bare (100)-oriented silicon surface with asymmetric dimers in a primitive (2×2) pattern, surface Si atom (bonded to 3 Si, and to C of the adsorbate; 0.3 Å below the adsorbate-free surface's top heavy atom; one of 2 alike) beside intact adsorbed aniline, surface coverage 0.85 nm⁻² | HSE06 ΔSCF on r2SCAN+rVV10 geometries | Si 2p3/2 binding energy (referenced to the vacuum level of the adsorbate-free surface, calibrated to one measured line): 104.49 eV | Si 2p3/2 binding energy shift relative to the substrate peak: 0.19 eV